When the gas-phase dissociative electron attachment e⁻ + Si(CH2tBu)(OMe)3 → Si(CH2tBu)(OMe)2⁻ + OCH3 is calculated with PBE0-D3(BJ)//ωB97X-D3(BJ) (remark: not checked against measurements), the thermochemical reaction threshold ΔE(0 K) is 3.81 eV.
We ran ωB97M-V//ωB97X-D3(BJ) on the gas-phase dissociative electron attachment e⁻ + GaMe2(OPh) → GaMe2 + OPh⁻ (remark: not checked against measurements) and found that its thermochemical reaction threshold ΔE(0 K) is 1.26 eV.
When the gas-phase dissociative electron attachment e⁻ + BH(OtBu) → BH⁻ + OtBu is calculated with PBE0-D3(BJ)//ωB97X-D3(BJ) (remark: not checked against measurements), the thermochemical reaction threshold ΔE(0 K) is 4.98 eV.
When the gas-phase EI fragmentation pathway GaBr₃(CO) + e⁻ → GaBr₂(CO) + Br⁺ + 2e⁻ is calculated with CCSD(T)//ωB97X-D3(BJ) (remark: not checked against measurements), the thermochemical reaction threshold ΔE(0 K) is 15.31 eV.
We ran B2GP-PLYP-D3(BJ)//ωB97X-D3(BJ) on electron-induced heterolytic cleavage of an isolated FNO₂ molecule into O⁻ and the ion–neutral complex FNO⁺ (remark: not checked against measurements) and found that its thermochemical reaction threshold ΔE(0 K) is 13.18 eV.
We ran B2GP-PLYP-D3(BJ)//ωB97X-D3(BJ) on the gas-phase dissociative ionization e⁻ + PhSH → Ph + SH⁺ + 2 e⁻ (parent molecule: benzenethiol) (remark: not checked against measurements) and found that its thermochemical reaction threshold ΔE(0 K) is 13.99 eV.
When the gas-phase dissociative ionization e⁻ + ZnMe(OiPr) → Zn(OiPr)⁺ + CH3 + 2 e⁻ is calculated with CCSD(T)//ωB97X-D3(BJ) (remark: not checked against measurements), the thermochemical reaction threshold ΔE(0 K) is 11.29 eV.
We ran PBE0-D3(BJ)//ωB97X-D3(BJ) on the gas-phase dissociative electron attachment e⁻ + GeMeBr3 → GeMeBr2 + Br⁻ (remark: not checked against measurements) and found that its thermochemical reaction threshold ΔE(0 K) is 0.06 eV.
We ran B2GP-PLYP-D3(BJ)//ωB97X-D3(BJ) on the SiH₃ + rearranged NSi₂H₆⁺ + 2e⁻ channel in the electron ionization of gas-phase SiH₃(NSi₂H₆) (remark: not checked against measurements) and found that its thermochemical reaction threshold ΔE(0 K) is 10.39 eV.
When the gas-phase dissociative ionization e⁻ + ZrF(NMe2) → Zr(NMe2)⁺ (rearranged) + F + 2 e⁻ is calculated with B2GP-PLYP-D3(BJ)//ωB97X-D3(BJ) (remark: not checked against measurements; a ground state's spin is unsure), the thermochemical reaction threshold ΔE(0 K) is 12.33 eV.
When neutral loss of SiH₃ on electron ionization of gas-phase La(SiH₃)₃ (giving rearranged La(SiH₃)₂⁺ + 2e⁻) is calculated with B2GP-PLYP-D3(BJ)//ωB97X-D3(BJ) (remark: not checked against measurements), the thermochemical reaction threshold ΔE(0 K) is 7.58 eV.
We ran r²SCAN-D4//ωB97X-D3(BJ) on the gas-phase dissociative electron attachment e⁻ + BMe2(OCH2CF3) → BMe2 + OCH2CF3⁻ (remark: not checked against measurements) and found that its thermochemical reaction threshold ΔE(0 K) is 3.19 eV.
When the reaction La(NH₂)₃(g) + e⁻ → La(NH₂)₂(g) + NH₂⁺(g) + 2e⁻ is calculated with B2GP-PLYP-D3(BJ)//ωB97X-D3(BJ) (remark: not checked against measurements), the thermochemical reaction threshold ΔE(0 K) is 15.06 eV.
When the dissociation of an isolated BOF₂ molecule into BOF and F⁻ upon capture of a free electron is calculated with r²SCAN-D4//ωB97X-D3(BJ) (remark: not checked against measurements), the thermochemical reaction threshold ΔE(0 K) is 0.05 eV.
We ran CCSD(T)//ωB97X-D3(BJ) on the gas-phase dissociative electron attachment e⁻ + BMeCl2 → BCl2⁻ + CH3 (remark: not checked against measurements) and found that its thermochemical reaction threshold ΔE(0 K) is 3.06 eV.
We ran PBE0-D3(BJ)//ωB97X-D3(BJ) on the OH⁻ + NbO(OH)₂ fragmentation channel in DEA to gaseous NbO(OH)₃ (remark: not checked against measurements) and found that its thermochemical reaction threshold ΔE(0 K) is 3.43 eV.